With PBEsol ΔSCF on r²SCAN+rVV10 geometries, we obtain for a surface Si atom (bonded to 3 Si, and to Cl of the adsorbate; 0.3 Å below the adsorbate-free surface's top heavy atom) beside reacted SiMe2Cl2 (split into C2H6ClSi (on Si) and Cl (on Si)) on clean Si(100)-p(2×2) surface with asymmetric dimers (surface coverage 0.85 nm⁻²) (remark: its lab check passed, but had no case like this; other products may be lower) a Si 2p3/2 core-electron binding energy (CEBE) from the adsorbate-free substrate's vacuum level on a scale anchored to one measured line of 105.12 eV and a Si 2p3/2 chemical shift referenced to the substrate's own Si 2p3/2 line of 0.78 eV.